Computed values

At the r2SCAN+rVV10 level, one H2S molecule on free-standing monolayer h-BN with a triangular nine-atom hole (six B and three N) whose 9 rim atoms each carry one H (in the physisorbed state) shows a calculated zone-center energy gap in a periodic sheet of 96 atoms of 4.77 eV.
According to HSE06-D3(BJ) on r2SCAN+rVV10 geometries, one N2 molecule on free-standing monolayer 1H-MoS2 with one Mo vacancy (saddle-point configuration for penetration) (remark: the gas bonds to the opening on its way, and may stay there) has a calculated zone-center energy gap in a periodic sheet of 80 atoms of 1.00 eV.